Formula; Symmetry; Case; Functional; Electron affinity [eV]; experiment
zinc-blende InSb; F-43m; (110) surface, 11.4 Å film; DFT-LDA; 4.19; electron affinity = 4.59 eV (single crystal, (110) face, photoelectric threshold minus gap)
ordered Ge0.5Si0.5O2; P21/c; (010) surface, 6.6 Å thick film; DFT (PBE); 5.56; -